With optB86b-vdW, we obtain for MnPdCo₃Ni₃ in Pm, No. 6 a mean density of states in a window of roughly ±0.4 eV centred on E_F of 1.224 states/eV per atom, a spin polarization ratio near the Fermi energy of -54.21 % and a largest local magnetic moment (spin contribution) of 3.250 μ_B.
Calculations on Ag substituting for Ga in MnGa₄ in Im3̄m, No. 229 (1/32 substitution) with DFT-PBEsol yield a mean density of states in a window of roughly ±0.4 eV centred on E_F of 0.357 states/eV per atom, a net spin magnetic moment per cell of 0.000 μ_B and a largest local magnetic moment (spin contribution) of 0.890 μ_B.
With DFT (LDA), we obtain for neutral antisite Ca on the Cu sublattice in Ca₄IrCu in C2/c, No. 15 (simulation box of 24 atoms) a mean density of states in a window of roughly ±0.4 eV centred on E_F of 0.646 states/eV per atom.
With mBEEF, we obtain for Mo substituting for Mn in Y₂MnPt₃Si₄ in P4̄m2, No. 115 (1/4 substitution) a mean density of states in a window of roughly ±0.4 eV centred on E_F of 0.373 states/eV per atom, a spin polarization ratio near the Fermi energy of -1.50 %, a net spin magnetic moment per cell of 10.28 μ_B and a largest local magnetic moment (spin contribution) of 3.706 μ_B.